Calculated properties

Crystal, Symmetry, Case, Method, Result, observed
GaAlNAs, P3m1, (0001)-plane biaxial strain: -2%, r2SCAN meta-GGA, strain component in the direction normal to (0001) 0.972 %, -
cotunnite-type BaI2, -, -, PBEsol+D3(BJ), calculated band-gap energy 2.94 eV, -
SrFe2PbO6, P4/mmm, -, TPSS, average DOS within approximately ±0.2 eV of the Fermi level 0.242 states/eV per atom; spin polarization around the Fermi energy -22.70 %; largest on-site spin moment 2.774 μ_B, -
LiGaO2, P63/mmc, -, r2SCANh, calculated band-gap energy 3.97 eV, "LiGaO2 (orthorhombic, Pna21): band gap 5.6 eV"